Calculated properties

[PBEsol] Ti₂Ta₂Ru₃Cu (space group R3m): second-order elastic constant C33 = 340.2 GPa, second-order elastic constant C44 = 47.96 GPa, Hill-averaged Poisson ratio = 0.389, aggregate compressional wave velocity V_P = 5.134 km/s, transverse wave speed c_T in a polycrystalline solid = 2.185 km/s, Debye temperature from elastic constants = 299.8 K
[PBEsol] SrZn2F6 (space group P-31m): second-order elastic constant C33 = 84.17 GPa, second-order elastic constant C44 = 36.36 GPa, Hill-averaged Poisson ratio = 0.342, aggregate compressional wave velocity V_P = 4.963 km/s, transverse wave speed c_T in a polycrystalline solid = 2.433 km/s, Debye temperature from elastic constants = 336.8 K